| Compound | Space group | Case | Method | Result |
|---|---|---|---|---|
| Al5P3Sb2 | R3m | -3% (10-10) biaxial strain | HSE06 | volume 23 Å³/atom |
| AgNi7 | P4/mmm | on the lattice of AgCu7 | EAM (force field) | lowest optical phonon at the zone centre (negative if imaginary) 53.69 cm⁻¹ |